Computed values

A defect pair of interstitial oxygen and aluminum-site carbon in sapphire (Al$_{2}$O$_{3}$) was studied in HSE06, where its metastable (2-/3-) CTL above the VBM equals 4.74 eV, its metastable (2-/3-) CTL below the CBM equals 3.36 eV, its metastable (3-/4-) CTL above the VBM equals 7.59 eV and its metastable (3-/4-) CTL below the CBM equals 0.51 eV.

A defect pair of interstitial hydrogen and oxygen-site nitrogen in hexagonal La$_{2}$O$_{3}$ [P$\bar{3}$m1, no. 164] was studied in HSE06 (remark: the host may rearrange around N_O–H_i(+2)), where its metastable (3+/2+) CTL above the VBM equals 1.42 eV, its metastable (3+/2+) CTL below the CBM equals 3.89 eV, its metastable (2+/+) CTL above the VBM equals 2.04 eV and its metastable (2+/+) CTL below the CBM equals 3.27 eV.

A defect pair of zirconium-site yttrium and oxygen-site carbon in monoclinic O$_{2}$Zr was studied in HSE06 (remark: C_O–Y_Zr(+5) may not be converged), where its metastable (5+/4+) CTL above the VBM equals 3.17 eV and its metastable (5+/4+) CTL below the CBM equals 2.04 eV.

A defect pair of interstitial hydrogen and oxygen-site nitrogen in baddeleyite-type HfO$_{2}$ was studied in HSE06 (remark: the host may rearrange around N_O–H_i(+5); N_O–H_i(+5) may not be converged), where its metastable (5+/4+) CTL above the VBM equals 1.09 eV and its metastable (5+/4+) CTL below the CBM equals 4.60 eV.

Within HSE06, oxygen-site nitrogen in GaInO$_{4}$Zn [P2/m, no. 10] (alloy in an ordered configuration) (remark: N_O(+4) may not be converged) is found to have a metastable (4+/3+) CTL above the VBM of 1.47 eV and a metastable (4+/3+) CTL below the CBM of 1.51 eV.

Within r²SCAN, a defect pair of arsenic-site selenium and arsenic-site sulfur in zinc-blende AsGa (remark: the host may rearrange around S_As–Se_As(0)) is found to have a metastable (+/0) CTL above the VBM of 0.52 eV.

Within r²SCAN, a defect pair of interstitial fluorine and gallium-site silicon in α-GaN is found to have a metastable (+/0) CTL above the VBM of -0.30 eV.

Within r²SCAN, a defect pair of interstitial hydrogen and silicon-site germanium in β-N$_{4}$Si$_{3}$ (remark: some electrons of Ge_Si–H_i(-3) may be the host's own) is found to have a metastable (2-/3-) CTL above the VBM of 4.57 eV.

A defect pair of a vacant hafnium site and silicon-site phosphorus in HfO$_{4}$Si [I4$_{1}$/amd, no. 141] was studied in r²SCAN (remark: the host may rearrange around P_Si–v_Hf(+1); P_Si–v_Hf can rearrange into a lower defect), where its metastable (+/0) CTL above the VBM equals 0.48 eV.

C on N's site next to Zn on Al's site in wurtzite AlN [P63mc] was studied in r²SCAN (remark: C_N–Zn_Al(+3) has rearranged away from the named sites), where its metastable (3+/2+) CTL above the VBM equals 0.76 eV.

A defect pair of oxygen-site nitrogen and gallium-site beryllium in β-Ga$_{2}$O$_{3}$ [C2/m, no. 12] was studied in r²SCAN (remark: Be_Ga–N_O(+6) has rearranged away from the named sites; the host may rearrange around Be_Ga–N_O(+6); Be_Ga–N_O(+6) may not be converged), where its metastable (6+/5+) CTL above the VBM equals -0.17 eV.

Within HSE06, a defect pair of a vacant hafnium site and hafnium-site tungsten in HfO$_{4}$Zr [Pc, no. 7] (alloy in an ordered configuration) (remark: some electrons of W_Hf–v_Hf(-7) may be the host's own; W_Hf–v_Hf(-7) may not be converged; W_Hf–v_Hf can rearrange into a lower defect; a level of W_Hf–v_Hf may be missing) is found to have a metastable (6-/7-) CTL above the VBM of 5.30 eV and a metastable (6-/7-) CTL below the CBM of 0.29 eV.